First-principles data

When interstitial Cu at the In core of the 90° Shockley partial in InP in F-43m (Burgers vector 1/6⟨112⟩, line along ⟨110⟩, glide plane (111), core structure: glide set, with the double-period reconstruction, one defect per 16.7 Å of line) is calculated with HSE06 on r2SCAN geometries (remark: the same calculation in r2SCAN missed its lab check in Si; includes the potential of a charged line, which depends on the cell), the segregation energy to the dislocation for charge state +1, sign chosen so that positive means attraction is 0.80 eV. When O on As's site at the As core of the Lomer edge dislocation in GaAs in F-43m (Burgers vector 1/2⟨110⟩, line along ⟨110⟩, glide plane (001), core structure: 5/7 ring, one defect per 16.0 Å of line) is calculated with dielectric-dependent r2SCAN hybrid on r2SCAN geometries (remark: the same calculation in r2SCAN missed its lab check in Si; includes the potential of a charged line, which depends on the cell; the crystal between the cell's cores is strongly sheared), the segregation energy to the dislocation for charge state +1, sign chosen so that positive means attraction is 1.43 eV. We ran dielectric-dependent r2SCAN hybrid on r2SCAN geometries on interstitial Co at the 90° Shockley partial in Si in Fd-3m (Burgers vector 1/6⟨112⟩, line along ⟨110⟩, glide plane (111), core structure: glide set, with the single-period reconstruction, one defect per 15.4 Å of line) (remark: the same calculation in r2SCAN missed its lab check; the clean core has a lower form, which was corrected for) and found that its defect–dislocation binding energy at midgap EF, q = 0 at the core and q = +1 in the bulk, positive for attraction is 0.46 eV. We ran dielectric-dependent r2SCAN hybrid on r2SCAN geometries on interstitial Al at the core of the basal 30° Shockley partial dislocation with Si core atoms in SiC (carborundum) in #186 (4H polytype, Burgers vector 1/3⟨1-100⟩, line along ⟨11-20⟩, glide plane (0001), core structure: glide set, with its core atoms paired along the line, one defect per 12.3 Å of line) (remark: the same calculation in r2SCAN missed its lab check in Si) and found that its segregation energy to the dislocation for charge state +3, sign chosen so that positive means attraction is 1.31 eV. We ran dielectric-dependent r2SCAN hybrid on r2SCAN geometries on N-site H at a c-type TSD in AlN (aluminium nitride) in #186 (b = [0001], u = [0001], lowest-energy core of those found, linear defect density 1/(10.0 Å)) (remark: the same calculation in r2SCAN missed its lab check in Si) and found that its defect–dislocation binding energy at midgap EF, q = 0 at the core and q = +2 in the bulk, positive for attraction is 4.59 eV. When Sc substituting for Ga at an undissociated basal screw dislocation in GaN (gallium(III) nitride) in #186 (Burgers vector 1/3⟨11-20⟩, line along ⟨11-20⟩, core structure: shuffle set, in the middle of a six-membered ring, one defect per 12.7 Å of line) is calculated with HSE06 on r2SCAN geometries (remark: the same calculation in r2SCAN missed its lab check in Si), the segregation energy to the dislocation with EF at VBM + 0.16 eV, sign chosen so that positive means attraction is 0.99 eV and the segregation energy to the dislocation with EF at VBM + 2.98 eV, sign chosen so that positive means attraction is 0.99 eV. When Na_i at the 30° Shockley partial in Ge (germanium) in #227 (Burgers vector 1/6⟨112⟩, line along ⟨110⟩, glide plane (111), core structure: glide set, with its core atoms paired along the line, one defect per 16.1 Å of line) is calculated with HSE06 on r2SCAN geometries (remark: the same calculation in r2SCAN missed its lab check in Si; an electronic state is unsure), the segregation energy to the dislocation for charge state +1, sign chosen so that positive means attraction is 1.34 eV. We ran r2SCAN on PBEsol geometries on Mo-site Sc at an edge dislocation with b ∥ ⟨100⟩ in Mo (molybdenum) in #229 (⟨100⟩(011) slip system, dislocation line along ⟨011⟩, one defect every 8.9 Å along the dislocation) (remark: this method missed its lab check in other metals) and found that its Eb to the dislocation, positive if attractive is 1.21 eV.